crystal, symmetry, case, functional, remark, result
Ge5Si2C, "Cmm2, no. 35", "neutral Ge-on-C antisite defect (GeC), 32-site supercell, all Δμ = 0 relative to the elemental phases", HSE06, doubtful: it includes the strain energy of another functional's geometry, formation enthalpy -2.28 eV
BaMg6Ag2, P4/mmm, "In substituting for Mg (site 2 of 3), 2.08% In", LDA, -, density of states within about 0.4 eV of the Fermi energy 0.487 states/eV per atom
HfSSe, C2/m, "sheet, 3 layers", HISS, -, calculated minimum direct band gap 1.861 eV; m_h* (harmonic average over directions) 0.222 m₀
HfSnO4, Pmmm, "La substituting for Hf (site 2 of 2), 1 in 4", HSE06, "doubtful: the run may have ended in a false, metastable or unconverged electronic or spin state", calculated largest gap near E_F 3.140 eV; total spin magnetic moment of the cell 0.250 μB; largest local spin magnetic moment μ_spin 0.037 μB
V3C, Pnma, "(010) surface, 9.8 Å film", HISS, -, E_vac − E_F 3.97 eV
Cu2CdHfS4, Fmm2, -, HSE06, doubtful, m_h* (harmonic average over directions) 1.299 m₀
KRb2At3, "P-3m1, no. 164", "(11-20) face, 7.8 Å thin film", HSE06, -, surface energy 0.16 J m-2
Mn2Cr3AlSe8, R-3m, "neutral Mn-on-Cr antisite, 28-atom cell, from the pure elements", r²SCAN, -, formation enthalpy 0.41 eV
K3YbV2O8, P-3m1, "neutral K vacancy (20-fold site), 28-atom cell", GGA-PBEsol, 4f levels left out; 4f moments left out, calculated energy gap between occupied and unoccupied states 0.000 eV
ordered InP0.625As0.375, "Cm, no. 8", "Fe substituting for In (FeIn) (site 5 of 6), 1 in every 16 substituted", DD-r2SCANH, "doubtful: the k-points may have missed a band edge, or a crossing of bands", calculated largest gap near E_F 0.906 eV; calculated energy gap between occupied and unoccupied states 0.906 eV
Mo2C, "P-31m, no. 162", -, HSEsol, -, density of states within about 0.4 eV of the Fermi energy 0.487 states/eV per atom
Sc3Te4, C2/m, -, GGA-PBEsol, -, density of states within about 0.2 eV of the Fermi energy 0.508 states/eV per atom; Voigt–Reuss–Hill shear modulus 29.08 GPa; Young's modulus (Voigt–Reuss–Hill average) 72.76 GPa; ν_H 0.251; longitudinal acoustic velocity (polycrystalline average) 3.964 km/s; transverse wave speed c_T in a polycrystalline solid 2.286 km/s
Bi2SnMg, "I-42d, no. 122", "(110) face, 7.1 Å thin film", HSEsol, -, calculated energy band gap 0.44 eV
ordered Rb0.8K0.2I, "I4/mmm, no. 139", "(100) face, 10.2 Å thin film", LDA, -, electron affinity 2.30 eV
ordered W0.4Mo0.6SSe, "Cm, no. 8", "2D sheet, 1-layer-thick film", optB88-vdW, -, calculated minimum direct band gap 1.610 eV
GaCu2CaGe, "Imm2, no. 44", "(010) face, 12.2 Å thin film", optB88-vdW, -, E_vac − E_F 3.89 eV
Ta2CSi, P63/mmc, "neutral Ta vacancy, 32-atom cell", r²SCAN, -, density of states within about 0.4 eV of the Fermi energy 0.363 states/eV per atom
ScTa2Ru, Immm, "(010) surface, 9.0 Å film", GGA-PBEsol, -, surface energy 2.25 J m-2
PdNb2, "I4/mcm, no. 140", "(101) face, 4.0 Å thin film", AM05, -, E_vac − E_F 3.72 eV
Ga3S4, "I4_1/amd, no. 141", -, r²SCAN, -, density of states within about 0.4 eV of the Fermi energy 0.259 states/eV per atom
Al2ZnSe4, "I-42m, no. 121", "(101) face, 14.6 Å thin film", GGA-PBEsol, -, E_vac − E_VBM 5.97 eV
AgFr2F6, "Fm-3m, no. 225", "Zn substituting for Ag (ZnAg), 1 in every 4 substituted", r²SCAN, -, "unit-cell parameter a 9.246 angstrom; doped-site bond distance d_avg, averaged over the 6 nearest neighbours 1.954 angstrom; change in average atomic volume 0.259 %"
YAsTe, "Pnma, no. 62", "(001) face, 4.0 Å thin film", GGA-PBEsol, -, E_vac − E_F 5.13 eV
ZnNaRbS2, "C2/c, no. 15", -, r2SCAN+SOC, doubtful: it includes the strain energy of another functional's geometry, formation energy from the elements -1.22 eV/atom